In0.1875Ga0.8125As/Al0.625Ga0.375As0.875P0.125 on GaAs(001) was studied in HSE06+SOC, where its conduction band offset (Al$_{0.625}$Ga$_{0.375}$As$_{0.875}$P$_{0.125}$ relative to In$_{0.1875}$Ga$_{0.8125}$As) equals 0.437 eV, its valence band offset (In$_{0.1875}$Ga$_{0.8125}$As relative to Al$_{0.625}$Ga$_{0.375}$As$_{0.875}$P$_{0.125}$) equals 0.477 eV, its calculated energy gap of In$_{0.1875}$Ga$_{0.8125}$As equals 1.03 eV and its calculated energy gap of Al$_{0.625}$Ga$_{0.375}$As$_{0.875}$P$_{0.125}$ equals 1.95 eV.
Within HSE06+SOC, In0.1875Al0.1875Ga0.625As0.5Sb0.5/In0.5Al0.5As0.75Sb0.25 on In0.5Al0.5As0.75Sb0.25(001) is found to have a conduction band offset (In$_{0.5}$Al$_{0.5}$As$_{0.75}$Sb$_{0.25}$ relative to In$_{0.1875}$Al$_{0.1875}$Ga$_{0.625}$As$_{0.5}$Sb$_{0.5}$) of 0.00264 eV, a valence band offset (In$_{0.1875}$Al$_{0.1875}$Ga$_{0.625}$As$_{0.5}$Sb$_{0.5}$ relative to In$_{0.5}$Al$_{0.5}$As$_{0.75}$Sb$_{0.25}$) of 0.299 eV, a calculated energy gap of In$_{0.1875}$Al$_{0.1875}$Ga$_{0.625}$As$_{0.5}$Sb$_{0.5}$ of 0.787 eV and a calculated energy gap of In$_{0.5}$Al$_{0.5}$As$_{0.75}$Sb$_{0.25}$ of 1.09 eV.
Within a dielectric-dependent hybrid+SOC, LaScO3/PbZr0.25Ti0.75O3 on BiScO3(001) (remark: this method failed a lab check: barrier for electrons) is found to have a conduction band offset (PbZr$_{0.25}$Ti$_{0.75}$O$_{3}$ relative to LaScO$_{3}$) of -2.68 eV.
the gallium arsenide/In$_{0.3125}$Al$_{0.25}$Ga$_{0.4375}$As interface, pseudomorphic on GaAs(001) was studied in HSE06+SOC, where its conduction band offset (In$_{0.3125}$Al$_{0.25}$Ga$_{0.4375}$As relative to GaAs) equals -0.0242 eV, its valence band offset (GaAs relative to In$_{0.3125}$Al$_{0.25}$Ga$_{0.4375}$As) equals 0.00123 eV, its calculated energy gap of GaAs equals 1.30 eV and its calculated energy gap of In$_{0.3125}$Al$_{0.25}$Ga$_{0.4375}$As equals 1.28 eV.
Within HSE06+SOC, the In$_{0.8125}$Ga$_{0.1875}$As/In$_{0.5}$Al$_{0.5}$As$_{0.5}$P$_{0.5}$ interface, pseudomorphic on InP(001) is found to have a conduction band offset (In$_{0.5}$Al$_{0.5}$As$_{0.5}$P$_{0.5}$ relative to In$_{0.8125}$Ga$_{0.1875}$As) of 0.859 eV, a valence band offset (In$_{0.8125}$Ga$_{0.1875}$As relative to In$_{0.5}$Al$_{0.5}$As$_{0.5}$P$_{0.5}$) of 0.495 eV, a calculated energy gap of In$_{0.8125}$Ga$_{0.1875}$As of 0.421 eV and a calculated energy gap of In$_{0.5}$Al$_{0.5}$As$_{0.5}$P$_{0.5}$ of 1.78 eV.
Within HSE06+SOC, the In$_{0.125}$Ga$_{0.875}$As$_{0.9375}$Sb$_{0.0625}$/In$_{0.5}$Ga$_{0.5}$P interface, pseudomorphic on GaAs(001) is found to have a conduction band offset (In$_{0.5}$Ga$_{0.5}$P relative to In$_{0.125}$Ga$_{0.875}$As$_{0.9375}$Sb$_{0.0625}$) of 0.334 eV, a valence band offset (In$_{0.125}$Ga$_{0.875}$As$_{0.9375}$Sb$_{0.0625}$ relative to In$_{0.5}$Ga$_{0.5}$P) of 0.633 eV, a calculated energy gap of In$_{0.125}$Ga$_{0.875}$As$_{0.9375}$Sb$_{0.0625}$ of 0.974 eV and a calculated energy gap of In$_{0.5}$Ga$_{0.5}$P of 1.94 eV.
Within HSE06+SOC, the gallium antimonide/In$_{0.375}$Al$_{0.625}$As$_{0.5625}$Sb$_{0.4375}$ interface, pseudomorphic on GaSb(001) is found to have a conduction band offset (In$_{0.375}$Al$_{0.625}$As$_{0.5625}$Sb$_{0.4375}$ relative to GaSb) of 0.0253 eV, a valence band offset (GaSb relative to In$_{0.375}$Al$_{0.625}$As$_{0.5625}$Sb$_{0.4375}$) of 0.517 eV, a calculated energy gap of GaSb of 0.589 eV and a calculated energy gap of In$_{0.375}$Al$_{0.625}$As$_{0.5625}$Sb$_{0.4375}$ of 1.13 eV.
the barium titanate/strontium hafnate interface, pseudomorphic on KNbO$_{3}$(001) was studied in a dielectric-dependent hybrid+SOC (remark: this method failed a lab check: barrier for electrons), where its conduction band offset (SrHfO$_{3}$ relative to BaTiO$_{3}$) equals 2.38 eV.
the Al$_{0.5625}$Ga$_{0.4375}$As$_{0.9375}$P$_{0.0625}$/AlAs$_{0.875}$P$_{0.125}$ interface, pseudomorphic on GaAs(001) was studied in HSE06+SOC, where its conduction band offset (AlAs$_{0.875}$P$_{0.125}$ relative to Al$_{0.5625}$Ga$_{0.4375}$As$_{0.9375}$P$_{0.0625}$) equals -0.264 eV, its valence band offset (Al$_{0.5625}$Ga$_{0.4375}$As$_{0.9375}$P$_{0.0625}$ relative to AlAs$_{0.875}$P$_{0.125}$) equals 0.281 eV, its calculated energy gap of Al$_{0.5625}$Ga$_{0.4375}$As$_{0.9375}$P$_{0.0625}$ equals 1.96 eV and its calculated energy gap of AlAs$_{0.875}$P$_{0.125}$ equals 1.97 eV.
Within HSE06+SOC, the In$_{0.5625}$Ga$_{0.4375}$As/In$_{0.3125}$Al$_{0.6875}$As interface, pseudomorphic on In$_{0.625}$Al$_{0.375}$As(001) is found to have a conduction band offset (In$_{0.3125}$Al$_{0.6875}$As relative to In$_{0.5625}$Ga$_{0.4375}$As) of 0.801 eV, a valence band offset (In$_{0.5625}$Ga$_{0.4375}$As relative to In$_{0.3125}$Al$_{0.6875}$As) of 0.275 eV, a calculated energy gap of In$_{0.5625}$Ga$_{0.4375}$As of 0.540 eV and a calculated energy gap of In$_{0.3125}$Al$_{0.6875}$As of 1.62 eV.
Within HSE06+SOC, the MgSe$_{0.3125}$Te$_{0.6875}$/Hg$_{0.25}$Mg$_{0.75}$Te interface, pseudomorphic on CdTe(001) is found to have a conduction band offset (Hg$_{0.25}$Mg$_{0.75}$Te relative to MgSe$_{0.3125}$Te$_{0.6875}$) of -0.556 eV, a valence band offset (MgSe$_{0.3125}$Te$_{0.6875}$ relative to Hg$_{0.25}$Mg$_{0.75}$Te) of -0.291 eV, a calculated energy gap of MgSe$_{0.3125}$Te$_{0.6875}$ of 2.65 eV and a calculated energy gap of Hg$_{0.25}$Mg$_{0.75}$Te of 1.80 eV.
Within HSE06+SOC, the Zn$_{0.25}$Cd$_{0.75}$Se/Cd$_{0.125}$Mg$_{0.875}$Se$_{0.4375}$Te$_{0.5625}$ interface, pseudomorphic on Zn$_{0.25}$Cd$_{0.75}$Se(001) is found to have a conduction band offset (Cd$_{0.125}$Mg$_{0.875}$Se$_{0.4375}$Te$_{0.5625}$ relative to Zn$_{0.25}$Cd$_{0.75}$Se) of 1.19 eV, a valence band offset (Zn$_{0.25}$Cd$_{0.75}$Se relative to Cd$_{0.125}$Mg$_{0.875}$Se$_{0.4375}$Te$_{0.5625}$) of -0.241 eV, a calculated energy gap of Zn$_{0.25}$Cd$_{0.75}$Se of 1.54 eV and a calculated energy gap of Cd$_{0.125}$Mg$_{0.875}$Se$_{0.4375}$Te$_{0.5625}$ of 2.48 eV.